RuSi [Pm-3m], 0.2 at.% excess Ru / RPBE + transition-state theory with r2SCAN vibrations (remark: the same calculation in r2SCAN missed its lab check on diffusion in compounds; a lower path may exist) / Arrhenius activation energy at 300 °C of the net-transport (not tracer) diffusivity of Si 1.77 eV / log10 of the net-transport (not tracer) diffusivity of Si in cm²/s at 100 °C -27.4 / log10 of the net-transport (not tracer) diffusivity of Si in cm²/s at 300 °C -19.0 / log10 of the net-transport (not tracer) diffusivity of Si in cm²/s at 400 °C -16.7
Pd2Si (palladium silicide) [P-62m, No. 189], no deviation from stoichiometry / PBEsol + transition-state theory with r2SCAN vibrations (remark: the same calculation in r2SCAN missed its lab check on diffusion in compounds; a lower path may exist; may depend on the cell's size; the crystal distorts easily, so it may depend on the cell) / Arrhenius activation energy at 300 °C of the net-transport (not tracer) diffusivity of Si (in the basal plane) 3.54 eV
Ru2Si [Pnma], 0.2 at.% excess Ru / PBEsol + transition-state theory with r2SCAN vibrations (remark: the same calculation in r2SCAN missed its lab check on diffusion in compounds; a lower path may exist) / Arrhenius activation energy at 300 °C of the net-transport (not tracer) diffusivity of Si (along a) 4.77 eV / log10 of the net-transport (not tracer) diffusivity of Si in cm²/s at 100 °C (along a) -61.6 / log10 of the net-transport (not tracer) diffusivity of Si in cm²/s at 300 °C (along a) -39.5 / log10 of the net-transport (not tracer) diffusivity of Si in cm²/s at 400 °C (along a) -33.3
Mo5Si3 [I4/mcm], stoichiometric crystal / r2SCAN + transition-state theory with r2SCAN vibrations (remark: this method missed its lab check on diffusion in compounds; a lower path may exist) / Arrhenius activation energy at 300 °C of the net-transport (not tracer) diffusivity of Si (along c) 2.51 eV / log10 of the net-transport (not tracer) diffusivity of Si in cm²/s at 100 °C (along c) -36.2 / log10 of the net-transport (not tracer) diffusivity of Si in cm²/s at 300 °C (along c) -24.4 / log10 of the net-transport (not tracer) diffusivity of Si in cm²/s at 400 °C (along c) -21.1 / prefactor of the net-transport (not tracer) diffusivity of Si (along c) 0.004 cm²/s / activation volume of the net-transport (not tracer) diffusivity of Si (along c) 0.86 atomic volumes
HfSi2 [Cmcm], 0.2 at.% excess Si / RPBE + transition-state theory with r2SCAN vibrations (remark: the same calculation in r2SCAN missed its lab check on diffusion in compounds; a lower path may exist) / Arrhenius activation energy at 300 °C of the net-transport (not tracer) diffusivity of Si (along c) 1.17 eV / log10 of the net-transport (not tracer) diffusivity of Si in cm²/s at 100 °C (along c) -18.1 / log10 of the net-transport (not tracer) diffusivity of Si in cm²/s at 300 °C (along c) -12.6 / log10 of the net-transport (not tracer) diffusivity of Si in cm²/s at 400 °C (along c) -11.0
TiSi (titanium monosilicide) [Pnma, No. 62], off-stoichiometric, +0.2 at.% Ti / RPBE + transition-state theory with r2SCAN vibrations (remark: the same calculation in r2SCAN missed its lab check on diffusion in compounds; leaves out a mechanism that could be faster; a lower path may exist) / Arrhenius activation energy at 300 °C of the net-transport (not tracer) diffusivity of Si (along c) 2.74 eV / log10 of the net-transport (not tracer) diffusivity of Si in cm²/s at 100 °C (along c) -40.2 / log10 of the net-transport (not tracer) diffusivity of Si in cm²/s at 300 °C (along c) -27.3 / log10 of the net-transport (not tracer) diffusivity of Si in cm²/s at 400 °C (along c) -23.7
Hf2Si [I4/mcm], 0.2 at.% excess Hf / PBEsol + transition-state theory with r2SCAN vibrations (remark: the same calculation in r2SCAN missed its lab check on diffusion in compounds; a lower path may exist) / Arrhenius activation energy at 300 °C of the net-transport (not tracer) diffusivity of Si (along c) 2.12 eV / log10 of the net-transport (not tracer) diffusivity of Si in cm²/s at 100 °C (along c) -31.2 / log10 of the net-transport (not tracer) diffusivity of Si in cm²/s at 300 °C (along c) -21.2 / log10 of the net-transport (not tracer) diffusivity of Si in cm²/s at 400 °C (along c) -18.5
CaSi2 (calcium disilicide) [R-3m, No. 166], off-stoichiometric, +0.2 at.% Si / r2SCAN + transition-state theory with r2SCAN vibrations (remark: this method missed its lab check on diffusion in compounds; a lower path may exist) / Arrhenius activation energy at 300 °C of the net-transport (not tracer) diffusivity of Si (in the basal plane) 1.14 eV / log10 of the net-transport (not tracer) diffusivity of Si in cm²/s at 100 °C (in the basal plane) -20.4 / log10 of the net-transport (not tracer) diffusivity of Si in cm²/s at 300 °C (in the basal plane) -15.2 / log10 of the net-transport (not tracer) diffusivity of Si in cm²/s at 400 °C (in the basal plane) -13.6 / prefactor of the net-transport (not tracer) diffusivity of Si (in the basal plane) 6e-06 cm²/s / activation volume of the net-transport (not tracer) diffusivity of Si (in the basal plane) -1.23 atomic volumes
TiSi2 (titanium disilicide) [Fddd, No. 70], stoichiometric, a < b < c / RPBE + transition-state theory with r2SCAN vibrations (remark: the same calculation in r2SCAN missed its lab check on diffusion in compounds; leaves out a mechanism that could be faster; a lower path may exist) / Arrhenius activation energy at 300 °C of the net-transport (not tracer) diffusivity of Si (along b) 2.66 eV / log10 of the net-transport (not tracer) diffusivity of Si in cm²/s at 100 °C (along b) -36.3 / log10 of the net-transport (not tracer) diffusivity of Si in cm²/s at 300 °C (along b) -23.8 / log10 of the net-transport (not tracer) diffusivity of Si in cm²/s at 400 °C (along b) -20.3
VSi2 (vanadium disilicide) [P6_222, No. 180], off-stoichiometric, +0.2 at.% V / r2SCAN + transition-state theory with r2SCAN vibrations (remark: this method missed its lab check on diffusion in compounds; leaves out a mechanism that could be faster; a lower path may exist) / Arrhenius activation energy at 300 °C of the net-transport (not tracer) diffusivity of Si (in the basal plane) 2.09 eV / log10 of the net-transport (not tracer) diffusivity of Si in cm²/s at 100 °C (in the basal plane) -30.7 / log10 of the net-transport (not tracer) diffusivity of Si in cm²/s at 300 °C (in the basal plane) -20.9 / log10 of the net-transport (not tracer) diffusivity of Si in cm²/s at 400 °C (in the basal plane) -18.1 / prefactor of the net-transport (not tracer) diffusivity of Si (in the basal plane) 0.003 cm²/s / activation volume of the net-transport (not tracer) diffusivity of Si (in the basal plane) 0.94 atomic volumes
Zr2Si (dizirconium silicide) [I4/mcm, No. 140], off-stoichiometric, +0.2 at.% Zr / RPBE + transition-state theory with r2SCAN vibrations (remark: the same calculation in r2SCAN missed its lab check on diffusion in compounds; a lower path may exist) / Arrhenius activation energy at 300 °C of the net-transport (not tracer) diffusivity of Si (along c) 1.78 eV / log10 of the net-transport (not tracer) diffusivity of Si in cm²/s at 100 °C (along c) -27.3 / log10 of the net-transport (not tracer) diffusivity of Si in cm²/s at 300 °C (along c) -18.8 / log10 of the net-transport (not tracer) diffusivity of Si in cm²/s at 400 °C (along c) -16.5
HfSi (hafnium monosilicide) [Pnma, No. 62], no deviation from stoichiometry / PBEsol + transition-state theory with r2SCAN vibrations (remark: the same calculation in r2SCAN missed its lab check on diffusion in compounds; a lower path may exist) / Arrhenius activation energy at 300 °C of the net-transport (not tracer) diffusivity of Si (along c) 5.88 eV / log10 of the net-transport (not tracer) diffusivity of Si in cm²/s at 100 °C (along c) -79.3 / log10 of the net-transport (not tracer) diffusivity of Si in cm²/s at 300 °C (along c) -51.6 / log10 of the net-transport (not tracer) diffusivity of Si in cm²/s at 400 °C (along c) -43.9
NbSi2 (niobium disilicide) [P6_222, No. 180], off-stoichiometric, +0.2 at.% Nb / PBEsol + transition-state theory with r2SCAN vibrations (remark: the same calculation in r2SCAN missed its lab check on diffusion in compounds; a lower path may exist) / Arrhenius activation energy at 300 °C of the net-transport (not tracer) diffusivity of Si (along c) 1.61 eV / log10 of the net-transport (not tracer) diffusivity of Si in cm²/s at 100 °C (along c) -27.2 / log10 of the net-transport (not tracer) diffusivity of Si in cm²/s at 300 °C (along c) -19.5 / log10 of the net-transport (not tracer) diffusivity of Si in cm²/s at 400 °C (along c) -17.4
LuSi (lutetium monosilicide) [Cmcm, No. 63], off-stoichiometric, +0.2 at.% Lu / PBEsol + transition-state theory with r2SCAN vibrations (remark: the same calculation in r2SCAN missed its lab check on diffusion in compounds; a lower path may exist) / Arrhenius activation energy at 300 °C of the net-transport (not tracer) diffusivity of Si (along c) 1.26 eV / log10 of the net-transport (not tracer) diffusivity of Si in cm²/s at 100 °C (along c) -19.7 / log10 of the net-transport (not tracer) diffusivity of Si in cm²/s at 300 °C (along c) -13.8 / log10 of the net-transport (not tracer) diffusivity of Si in cm²/s at 400 °C (along c) -12.1
ScSi [Cmcm], stoichiometric crystal / RPBE + transition-state theory with r2SCAN vibrations (remark: the same calculation in r2SCAN missed its lab check on diffusion in compounds; a lower path may exist) / Arrhenius activation energy at 300 °C of the net-transport (not tracer) diffusivity of Si (along c) 2.54 eV / log10 of the net-transport (not tracer) diffusivity of Si in cm²/s at 100 °C (along c) -35.6 / log10 of the net-transport (not tracer) diffusivity of Si in cm²/s at 300 °C (along c) -23.6 / log10 of the net-transport (not tracer) diffusivity of Si in cm²/s at 400 °C (along c) -20.3
Ti5Si3 (pentatitanium trisilicide) [P6_3/mcm, No. 193], off-stoichiometric, +0.2 at.% Si / r2SCAN + transition-state theory with r2SCAN vibrations (remark: this method missed its lab check on diffusion in compounds; a lower path may exist; uses lower magnetic states in which it wasn't relaxed) / Arrhenius activation energy at 300 °C of the net-transport (not tracer) diffusivity of Si (in the basal plane) 4.60 eV / log10 of the net-transport (not tracer) diffusivity of Si in cm²/s at 100 °C (in the basal plane) -62.7 / log10 of the net-transport (not tracer) diffusivity of Si in cm²/s at 300 °C (in the basal plane) -41.0 / log10 of the net-transport (not tracer) diffusivity of Si in cm²/s at 400 °C (in the basal plane) -35.0 / prefactor of the net-transport (not tracer) diffusivity of Si (in the basal plane) 0.3 cm²/s / activation volume of the net-transport (not tracer) diffusivity of Si (in the basal plane) 0.35 atomic volumes
NiSi [Pnma], stoichiometric crystal / PBEsol + transition-state theory with r2SCAN vibrations (remark: the same calculation in r2SCAN missed its lab check on diffusion in compounds; a lower path may exist) / Arrhenius activation energy at 300 °C of the net-transport (not tracer) diffusivity of Si (along a) 3.18 eV / log10 of the net-transport (not tracer) diffusivity of Si in cm²/s at 100 °C (along a) -44.0 / log10 of the net-transport (not tracer) diffusivity of Si in cm²/s at 300 °C (along a) -29.0 / log10 of the net-transport (not tracer) diffusivity of Si in cm²/s at 400 °C (along a) -24.9
ZrSi (zirconium monosilicide) [Cmcm, No. 63], off-stoichiometric, +0.2 at.% Si / RPBE + transition-state theory with r2SCAN vibrations (remark: the same calculation in r2SCAN missed its lab check on diffusion in compounds; a lower path may exist) / Arrhenius activation energy at 300 °C of the net-transport (not tracer) diffusivity of Si (along c) 3.07 eV / log10 of the net-transport (not tracer) diffusivity of Si in cm²/s at 100 °C (along c) -47.5 / log10 of the net-transport (not tracer) diffusivity of Si in cm²/s at 300 °C (along c) -33.1 / log10 of the net-transport (not tracer) diffusivity of Si in cm²/s at 400 °C (along c) -29.0
W5Si3 [I4/mcm], stoichiometric crystal / PBEsol + transition-state theory with r2SCAN vibrations (remark: the same calculation in r2SCAN missed its lab check on diffusion in compounds; leaves out a mechanism that could be faster; a lower path may exist) / Arrhenius activation energy at 300 °C of the net-transport (not tracer) diffusivity of Si (along c) 2.03 eV / log10 of the net-transport (not tracer) diffusivity of Si in cm²/s at 100 °C (along c) -30.6 / log10 of the net-transport (not tracer) diffusivity of Si in cm²/s at 300 °C (along c) -21.1 / log10 of the net-transport (not tracer) diffusivity of Si in cm²/s at 400 °C (along c) -18.4
Rh2Si [Pnma, No. 62], off-stoichiometric, +0.2 at.% Rh / RPBE + transition-state theory with r2SCAN vibrations (remark: the same calculation in r2SCAN missed its lab check on diffusion in compounds; a lower path may exist) / Arrhenius activation energy at 300 °C of the net-transport (not tracer) diffusivity of Si (along c) 3.09 eV / log10 of the net-transport (not tracer) diffusivity of Si in cm²/s at 100 °C (along c) -44.0 / log10 of the net-transport (not tracer) diffusivity of Si in cm²/s at 300 °C (along c) -29.7 / log10 of the net-transport (not tracer) diffusivity of Si in cm²/s at 400 °C (along c) -25.6
YSi (yttrium monosilicide) [Cmcm, No. 63], no deviation from stoichiometry / r2SCAN + transition-state theory with r2SCAN vibrations (remark: this method missed its lab check on diffusion in compounds; a lower path may exist) / Arrhenius activation energy at 300 °C of the net-transport (not tracer) diffusivity of Si (along b) 4.39 eV / log10 of the net-transport (not tracer) diffusivity of Si in cm²/s at 100 °C (along b) -58.7 / log10 of the net-transport (not tracer) diffusivity of Si in cm²/s at 300 °C (along b) -37.9 / log10 of the net-transport (not tracer) diffusivity of Si in cm²/s at 400 °C (along b) -32.2 / prefactor of the net-transport (not tracer) diffusivity of Si (along b) 5 cm²/s / activation volume of the net-transport (not tracer) diffusivity of Si (along b) 0.21 atomic volumes
IrSi [Pnma], stoichiometric crystal / RPBE + transition-state theory with r2SCAN vibrations (remark: the same calculation in r2SCAN missed its lab check on diffusion in compounds; the perfect crystal would probably distort at 0 K; a lower path may exist; the crystal distorts easily, so it may depend on the cell; may not be converged with the cell's size) / Arrhenius activation energy at 300 °C of the net-transport (not tracer) diffusivity of Si (along a) 3.15 eV / log10 of the net-transport (not tracer) diffusivity of Si in cm²/s at 100 °C (along a) -46.8 / log10 of the net-transport (not tracer) diffusivity of Si in cm²/s at 300 °C (along a) -31.9 / log10 of the net-transport (not tracer) diffusivity of Si in cm²/s at 400 °C (along a) -27.8
LaSi2 (lanthanum disilicide) [I4_1/amd, No. 141], off-stoichiometric, +0.2 at.% La / RPBE + transition-state theory with r2SCAN vibrations (remark: the same calculation in r2SCAN missed its lab check on diffusion in compounds; leaves out a mechanism that could be faster; a lower path may exist) / Arrhenius activation energy at 300 °C of the net-transport (not tracer) diffusivity of Si (along c) 0.47 eV / log10 of the net-transport (not tracer) diffusivity of Si in cm²/s at 100 °C (along c) -10.2 / log10 of the net-transport (not tracer) diffusivity of Si in cm²/s at 300 °C (along c) -8.0 / log10 of the net-transport (not tracer) diffusivity of Si in cm²/s at 400 °C (along c) -7.4
ZrSi2 (zirconium disilicide) [Cmcm, No. 63], off-stoichiometric, +0.2 at.% Zr / r2SCAN + transition-state theory with r2SCAN vibrations (remark: this method missed its lab check on diffusion in compounds; a lower path may exist) / Arrhenius activation energy at 300 °C of the net-transport (not tracer) diffusivity of Si (along b) 1.61 eV / log10 of the net-transport (not tracer) diffusivity of Si in cm²/s at 100 °C (along b) -24.7 / log10 of the net-transport (not tracer) diffusivity of Si in cm²/s at 300 °C (along b) -17.1 / log10 of the net-transport (not tracer) diffusivity of Si in cm²/s at 400 °C (along b) -15.0 / prefactor of the net-transport (not tracer) diffusivity of Si (along b) 0.001 cm²/s / activation volume of the net-transport (not tracer) diffusivity of Si (along b) 0.28 atomic volumes